DFT results

We ran PET-MAD-S 1.6 (machine-learned potential) on a (010)-oriented surface of Ir6Zn5Ge (space group Cmmm) (12.7 Å film) and found that its surface energy is 1.90 J m-2. When a neutral Ni monovacancy in MgNi (space group P6_3/mmc) (36-atom cell, Ni-rich) is calculated with HSE06 (remark: doubtful: it includes the strain energy of another functional's geometry), the formation energy is 1.00 eV.